Task: estimate the rev-vdW-DF2//r²SCAN+rVV10 result for (1-ethyl-1,4-cyclohexadiene)(ethylbenzene)ruthenium adsorbed on a full inhibitor layer of aniline (bound by aniline → C6H6N* + ½ H2; 4.5 per nm²), less one molecule per cell, on clean (100) surface of TiN (1.78 nm² cell) (remark: not checked against measurements; its electronic state is in doubt).
Answer: energy change on adsorption of the intact molecule (negative if bound) -0.76 eV

Task: estimate the optB88-vdW//r²SCAN+rVV10 result for trichloro(cyclopentadienyl)hafnium adsorbed on a full inhibitor layer of butanethiol (bound by BuSH → C4H9S* + ½ H2; 5.7 per nm²) on Ru (0001), bare (1.57 nm² cell) (remark: not checked against measurements).
Answer: energy change on adsorption of the intact molecule (negative if bound) -0.64 eV

Task: estimate the ωB97M-V//r²SCAN+rVV10 result for HfCl4 adsorbed on dehydrated amorphous SiO2 with 1.4 free OH groups per nm² and strained, exposed Si atoms (1.45 nm² cell) (remark: not checked against measurements; one patch of a glass that a learned potential made; the slab has a lower form).
Answer: energy change on adsorption of the intact molecule (negative if bound) -1.30 eV

Task: estimate the optB88-vdW//r²SCAN+rVV10 result for trimethylaluminium adsorbed on a full inhibitor layer of butanethiol (bound by BuSH → C4H9S* + ½ H2; 6.1 per nm²) on bare Cu(111) (1.48 nm² cell) (remark: not checked against measurements).
Answer: energy change on adsorption of the intact molecule (negative if bound) -0.46 eV

Q: What does r²SCAN+rVV10 give for bis(acetylacetonato)dioxomolybdenum adsorbed on AlN(0001) with a mixed 3:1 NH2:NH3 termination, one group on every top Al atom (1.00 nm² cell) (remark: not checked against measurements; crowded by its periodic images; the polar slab has an unscreened field)?
A: The energy change on adsorption of the intact molecule (negative if bound) is -1.03 eV.

Q: What does rev-vdW-DF2//r²SCAN+rVV10 give for bis(acetylacetonato)dioxomolybdenum adsorbed on a full inhibitor layer of butanethiol (bound by BuSH → C4H9S* + ½ H2; 5.9 per nm²), less one molecule per cell, on bare Mo(110) (1.54 nm² cell) (remark: not checked against measurements)?
A: The energy change on adsorption of the intact molecule (negative if bound) is -0.67 eV.

Task: estimate the HSE06-D3(BJ)//r²SCAN+rVV10 result for dicarbonyl(cyclopentadienyl)(ethyl)ruthenium adsorbed on amorphous WO3 with 4.1 OH per nm² (a model of tungsten's native oxide) (1.46 nm² cell) (remark: not checked against measurements; one patch of a glass that a learned potential made).
Answer: energy change on adsorption of the intact molecule (negative if bound) -0.95 eV

Q: What does ωB97M-V//r²SCAN+rVV10 give for tetrakis(dimethylamido)hafnium adsorbed on a full inhibitor layer of butyltrihydroxysilane (bound by Si(nBu)(OH)3 + NH2* → SiC4H11O3* + NH3; 3.4 per nm²), less one molecule per cell, on a-Si3N4 with 4.3 NH2/nm² and 4.3 NH/nm² (1.16 nm² cell) (remark: not checked against measurements; one patch of a glass that a learned potential made; the reference layer relaxed to a lower form; the slab has a lower form)?
A: The energy change on adsorption of the intact molecule (negative if bound) is -1.36 eV.

Task: estimate the r²SCAN+rVV10 result for MoO2Cl2 adsorbed on a full inhibitor layer of acetylacetone (enol) (bound by Hacac → C5H7O2* + ½ H2; 2.4 per nm²) on bare Pt(111) (1.67 nm² cell) (remark: not checked against measurements).
Answer: energy change on adsorption of the intact molecule (negative if bound) -0.77 eV

Task: estimate the ωB97M-V//r²SCAN+rVV10 result for (dimethylamino)trimethylsilane adsorbed on amorphous Al2O3 surface with 7.2 F atoms per nm² (1.11 nm² cell) (remark: not checked against measurements; one patch of a glass that a learned potential made; the slab has a lower form).
Answer: energy change on adsorption of the intact molecule (negative if bound) -2.00 eV

Task: estimate the HSE06-D3(BJ)//r²SCAN+rVV10 result for MoO2Cl2 adsorbed on a full inhibitor layer of butanethiol (bound by BuSH + OH* → C4H9S* + H2O; 3.3 per nm²), less one molecule per cell, on amorphous HfO2 with 6.7 OH/nm² (1.19 nm² cell) (remark: not checked against measurements; one patch of a glass that a learned potential made).
Answer: energy change on adsorption of the intact molecule (negative if bound) -1.35 eV

Q: What does rev-vdW-DF2//r²SCAN+rVV10 give for dichlorobis(cyclopentadienyl)hafnium adsorbed on a full inhibitor layer of bis(dimethylamino)dimethylsilane (bound by SiMe2(NMe2)2 → SiC4H12N* + C2H6N*; 1.3 per nm²) on bare W(110) (1.48 nm² cell) (remark: not checked against measurements; the inhibitors move aside, over an unknown barrier)?
A: The energy change on adsorption of the intact molecule (negative if bound) is -0.33 eV.

Q: What does optB88-vdW//r²SCAN+rVV10 give for butanal adsorbed on amorphous TiO2 with 4.1 OH per nm² (1.46 nm² cell) (remark: not checked against measurements; one patch of a glass that a learned potential made)?
A: The energy change on adsorption of the intact molecule (negative if bound) is -1.24 eV.

Task: estimate the r²SCAN+rVV10 result for methoxo(methyl)bis(methylcyclopentadienyl)hafnium adsorbed on Cu2O(100) slab with 5.6 bridge-bonded OH per nm² (native Cu oxide model) (1.43 nm² cell) (remark: not checked against measurements).
Answer: energy change on adsorption of the intact molecule (negative if bound) -1.23 eV

Task: estimate the HSE06-D3(BJ)//r²SCAN+rVV10 result for tetrakis(dimethylamido)molybdenum adsorbed on wurtzite-structure (B4) CoO(0001) with 5.7 bridging OH per nm², standing in for the native oxide of cobalt (1.40 nm² cell) (remark: not checked against measurements; an electron probably moves on adsorption; includes a rearrangement of the surface).
Answer: energy change on adsorption of the intact molecule (negative if bound) -1.24 eV

Task: estimate the HSE06-D3(BJ)//r²SCAN+rVV10 result for SiH4 adsorbed on Si(100) (2×1) reconstructed surface with every dimer atom capped by one Cl (1.18 nm² cell) (remark: not checked against measurements).
Answer: energy change on adsorption of the intact molecule (negative if bound) -0.16 eV